Computed values

## magnesium monoxide (MgO) [Fm3̄m], Mg monovacancy (VMg), charge state -1, S = 1/2, approximately C_4v symmetry
r2SCAN on HSE06 geometries results
remark: HSE06, which gave the structure, may spread the hole too far
spin population summed over all Mg atoms: -0.02 electrons
spin population summed over all O atoms: 1.02 electrons

## α-quartz silicon(IV) oxide, Mg–N defect pair (MgSi–NO), charge state 0, total spin 1/2, approximate point group C1
DFT-HSE06 results
spin population summed over all Mg atoms: 0.00 electrons
spin population summed over all N atoms: 0.72 electrons
spin population summed over all O atoms: 0.26 electrons
spin population summed over all Si atoms: 0.02 electrons

## tetragonal rutile tin(IV) oxide, Mg substituting for Sn (MgSn), q = -1, S = 1/2, approximate Cs symmetry
r2SCAN on HSE06 geometries results
spin population summed over all Mg atoms: -0.01 electrons
spin population summed over all O atoms: 1.03 electrons
spin population summed over all Sn atoms: -0.02 electrons

## beta-trisilicon tetranitride, Mg substituting for Si (MgSi), q = -1, S = 1/2, approximate Cs symmetry
DD-PBE0 on HSE06 geometries results
spin population summed over all Mg atoms: 0.00 electrons
spin population summed over all N atoms: 0.99 electrons
spin population summed over all Si atoms: 0.01 electrons